First-principles data

PBEsol predicts that an ideal fcc Cu crystal (smallest cell, too small to slip, elongated along the normal to (513) at 0 K without lateral cell relaxation or shear, tensile stress counted positive) has a normal stress (at 18% strain) of 21.3 GPa, a normal stress (at 21% strain) of 22.3 GPa, a normal stress (at 24% strain) of 23.0 GPa, a normal stress (at 27% strain) of 23.2 GPa, a normal stress (at 30% strain) of 23.3 GPa and a normal stress (at 30.75% strain) of 23.3 GPa.